Computed values

crystal & case & theory & remark & result \\
\hline
a free-standing (100) film of 6 cation layers cut from polar orthorhombic (Pca21) ZrO2 & polar axis c, 1×2 cell, bare, doped with 1 Ca for Zr and 1 O vacancy per 51 Å² cell, dopants in the second cation layer & r2SCAN+rVV10 & not checked against measurements & mean bond-vector displacement upon doping in cation plane 1 from the face nearest the dopants 0.69 angstrom; mean bond-vector displacement upon doping in cation plane 2 from the face nearest the dopants 0.68 angstrom; mean bond-vector displacement upon doping in cation plane 3 from the face nearest the dopants 0.19 angstrom; mean bond-vector displacement upon doping in cation plane 4 from the face nearest the dopants 0.05 angstrom; mean bond-vector displacement upon doping in cation plane 5 from the face nearest the dopants 0.02 angstrom; mean bond-vector displacement upon doping in cation plane 6 from the face nearest the dopants 0.01 angstrom \\
unsupported (-111) nanosheet comprising 6 cationic layers of m-HfO₂ (P21/c) & clean film with 1 Ca on the Hf sublattice and 1 O vacancy per cell (A = 44 Å²), Ca in the cation layer nearest the vacuum & r2SCAN+rVV10 & not checked against measurements & mean bond-vector displacement upon doping in cation plane 1 from the face nearest the dopants 0.42 angstrom; mean bond-vector displacement upon doping in cation plane 2 from the face nearest the dopants 0.08 angstrom; mean bond-vector displacement upon doping in cation plane 3 from the face nearest the dopants 0.02 angstrom; mean bond-vector displacement upon doping in cation plane 4 from the face nearest the dopants 0.01 angstrom; mean bond-vector displacement upon doping in cation plane 5 from the face nearest the dopants 0.01 angstrom; mean bond-vector displacement upon doping in cation plane 6 from the face nearest the dopants 0.01 angstrom \\
a free-standing (101) film of 6 cation layers cut from tetragonal (P42/nmc) Hf0.5Zr0.5O2 & indexed on a 3.6 × 3.6 × 5.2 Å cell, Hf and Zr in alternate planes, bare, doped with 1 Mg for Hf and 1 O vacancy per 45 Å² cell, dopants in the outermost cation layer & r2SCAN+rVV10 & not checked against measurements; the doped film is only metastable & mean bond-vector displacement upon doping in cation plane 1 from the face nearest the dopants 0.52 angstrom; mean bond-vector displacement upon doping in cation plane 2 from the face nearest the dopants 0.22 angstrom; mean bond-vector displacement upon doping in cation plane 3 from the face nearest the dopants 0.05 angstrom; mean bond-vector displacement upon doping in cation plane 4 from the face nearest the dopants 0.01 angstrom; mean bond-vector displacement upon doping in cation plane 5 from the face nearest the dopants 0.01 angstrom; mean bond-vector displacement upon doping in cation plane 6 from the face nearest the dopants 0.02 angstrom \\
free-standing (100) slab of polar orthorhombic (Pca21) HfO₂ with 6 cation layers & 2 Nd_Hf (2nd cation layer) + 1 V_O per 1×2 cell, cell area 51 Å², clean slab, polar axis ∥ [001] & r2SCAN+rVV10 & not checked against measurements; the doped film is only metastable & mean bond-vector displacement upon doping in cation plane 1 from the face nearest the dopants 0.56 angstrom; mean bond-vector displacement upon doping in cation plane 2 from the face nearest the dopants 0.47 angstrom; mean bond-vector displacement upon doping in cation plane 3 from the face nearest the dopants 0.12 angstrom; mean bond-vector displacement upon doping in cation plane 4 from the face nearest the dopants 0.03 angstrom; mean bond-vector displacement upon doping in cation plane 5 from the face nearest the dopants 0.01 angstrom; mean bond-vector displacement upon doping in cation plane 6 from the face nearest the dopants 0.01 angstrom \\
a free-standing (110) film of 6 cation layers cut from rutile (P42/mnm) TiO2 & 2×1 cell, bare, doped with 2 Y for Ti and 1 O vacancy per 38 Å² cell, dopants in the middle layers & r2SCAN+rVV10 & not checked against measurements & mean change on doping in the bond vectors of cation layer 1, counted from the surface, mean of both faces 0.02 angstrom; mean change on doping in the bond vectors of cation layer 2, counted from the surface, mean of both faces 0.10 angstrom; mean change on doping in the bond vectors of cation layer 3, counted from the surface, mean of both faces 0.61 angstrom \\
a free-standing (101) film of 6 cation layers cut from tetragonal (P42/nmc) HfO2 & indexed on a 3.6 × 3.6 × 5.2 Å cell, bare, doped with 2 Sc for Hf and 1 O vacancy per 45 Å² cell, dopants in the middle layers & r2SCAN+rVV10 & not checked against measurements; includes the doped film's leaving its phase & mean change on doping in the bond vectors of cation layer 1, counted from the surface, mean of both faces 0.52 angstrom; mean change on doping in the bond vectors of cation layer 2, counted from the surface, mean of both faces 0.53 angstrom; mean change on doping in the bond vectors of cation layer 3, counted from the surface, mean of both faces 0.54 angstrom \\
free-standing TiO₂ in the rutile structure (P42/mnm, (110) slab, thickness = 6 cation layers) & 2×1 lateral cell (38 Å²), no adsorbates, 1 substitutional Ba at Ti sites and 1 V_O, dopants in the subsurface cation layer & r2SCAN+rVV10 & not checked against measurements & mean bond-vector displacement upon doping in cation plane 1 from the face nearest the dopants 0.13 angstrom; mean bond-vector displacement upon doping in cation plane 2 from the face nearest the dopants 1.15 angstrom; mean bond-vector displacement upon doping in cation plane 3 from the face nearest the dopants 0.21 angstrom; mean bond-vector displacement upon doping in cation plane 4 from the face nearest the dopants 0.10 angstrom; mean bond-vector displacement upon doping in cation plane 5 from the face nearest the dopants 0.03 angstrom; mean bond-vector displacement upon doping in cation plane 6 from the face nearest the dopants 0.01 angstrom \\
unsupported (111) nanosheet comprising 6 cationic layers of m-HfO₂ (P21/c) & Hf-site La doping at mid-thickness, 2 La and 1 vacant O site per 49 Å² of film, uncapped & r2SCAN+rVV10 & not checked against measurements & mean change on doping in the bond vectors of cation layer 1, counted from the surface, mean of both faces 0.06 angstrom; mean change on doping in the bond vectors of cation layer 2, counted from the surface, mean of both faces 0.12 angstrom; mean change on doping in the bond vectors of cation layer 3, counted from the surface, mean of both faces 0.39 angstrom \\
a free-standing (111) film of 6 cation layers cut from polar orthorhombic (Pca21) HfO2 & polar axis c, 1×2 cell, with 2 × (OH⁻ added on the positive face and H⁺ added on the negative face), doped with 2 Y for Hf and 1 O vacancy per 90 Å² cell, dopants in the outermost cation layer at the polarization's negative face & r2SCAN+rVV10 & not checked against measurements & average bond-vector distortion on doping, cation layer 1 counted from the P⁺ face 0.00 angstrom; average bond-vector distortion on doping, cation layer 2 counted from the P⁺ face 0.00 angstrom; average bond-vector distortion on doping, cation layer 3 counted from the P⁺ face 0.00 angstrom; average bond-vector distortion on doping, cation layer 4 counted from the P⁺ face 0.02 angstrom; average bond-vector distortion on doping, cation layer 5 counted from the P⁺ face 0.10 angstrom; average bond-vector distortion on doping, cation layer 6 counted from the P⁺ face 0.42 angstrom \\
a free-standing (001) film of 6 cation layers cut from antipolar orthorhombic (Pbca) ZrO2 & indexed on a 10.1 × 5.3 × 5.1 Å cell, bare, doped with 2 N for O and 1 O vacancy per 53 Å² cell, dopants in the outermost cation layer & r2SCAN+rVV10 & not checked against measurements; includes a lasting rearrangement of the host & mean bond-vector displacement upon doping in cation plane 1 from the face nearest the dopants 0.69 angstrom; mean bond-vector displacement upon doping in cation plane 2 from the face nearest the dopants 0.38 angstrom; mean bond-vector displacement upon doping in cation plane 3 from the face nearest the dopants 0.17 angstrom; mean bond-vector displacement upon doping in cation plane 4 from the face nearest the dopants 0.03 angstrom; mean bond-vector displacement upon doping in cation plane 5 from the face nearest the dopants 0.01 angstrom; mean bond-vector displacement upon doping in cation plane 6 from the face nearest the dopants 0.01 angstrom \\
free-standing TiO₂ in the rutile structure (P42/mnm, (110) slab, thickness = 6 cation layers) & 2×1 cell, bare, 2 Dy on Ti sites and 1 O vacancy per 38 Å² cell, dopants in the middle layers & r2SCAN+rVV10 & not checked against measurements & mean change on doping in the bond vectors of cation layer 1, counted from the surface, mean of both faces 0.02 angstrom; mean change on doping in the bond vectors of cation layer 2, counted from the surface, mean of both faces 0.10 angstrom; mean change on doping in the bond vectors of cation layer 3, counted from the surface, mean of both faces 0.61 angstrom \\
free-standing (100) slab of polar orthorhombic (Pca21) ZrO₂ with 6 cation layers & clean 1×2 slab, polar direction c, 1 V_O and 2 substitutional Dy on Zr sites per 51 Å² cell, dopants in cation layer 1 (surface) & r2SCAN+rVV10 & not checked against measurements; the doped film is only metastable & mean bond-vector displacement upon doping in cation plane 1 from the face nearest the dopants 0.78 angstrom; mean bond-vector displacement upon doping in cation plane 2 from the face nearest the dopants 0.38 angstrom; mean bond-vector displacement upon doping in cation plane 3 from the face nearest the dopants 0.13 angstrom; mean bond-vector displacement upon doping in cation plane 4 from the face nearest the dopants 0.04 angstrom; mean bond-vector displacement upon doping in cation plane 5 from the face nearest the dopants 0.02 angstrom; mean bond-vector displacement upon doping in cation plane 6 from the face nearest the dopants 0.01 angstrom \\
free-standing (111) slab of polar orthorhombic (Pca21) ZrO₂ with 6 cation layers & polar axis c, with 1 × (OH⁻ added on the positive face and H⁺ added on the negative face), doped with 1 Ge for Zr per 46 Å² cell, dopants in the outermost cation layer at the polarization's positive face & r2SCAN+rVV10 & not checked against measurements & average bond-vector distortion on doping, cation layer 1 counted from the P⁺ face 0.38 angstrom; average bond-vector distortion on doping, cation layer 2 counted from the P⁺ face 0.13 angstrom; average bond-vector distortion on doping, cation layer 3 counted from the P⁺ face 0.05 angstrom; average bond-vector distortion on doping, cation layer 4 counted from the P⁺ face 0.01 angstrom; average bond-vector distortion on doping, cation layer 5 counted from the P⁺ face 0.00 angstrom; average bond-vector distortion on doping, cation layer 6 counted from the P⁺ face 0.00 angstrom \\
free-standing (100) slab of polar orthorhombic (Pca21) ZrO₂ with 6 cation layers & spontaneous polarization along c, 1×2 cell, bare surfaces, co-doped with 1 La (on Zr) and 1 F (on O) per 51 Å², dopants in the subsurface (second) cation plane & r2SCAN+rVV10 & not checked against measurements & mean bond-vector displacement upon doping in cation plane 1 from the face nearest the dopants 0.57 angstrom; mean bond-vector displacement upon doping in cation plane 2 from the face nearest the dopants 0.30 angstrom; mean bond-vector displacement upon doping in cation plane 3 from the face nearest the dopants 0.11 angstrom; mean bond-vector displacement upon doping in cation plane 4 from the face nearest the dopants 0.03 angstrom; mean bond-vector displacement upon doping in cation plane 5 from the face nearest the dopants 0.01 angstrom; mean bond-vector displacement upon doping in cation plane 6 from the face nearest the dopants 0.01 angstrom \\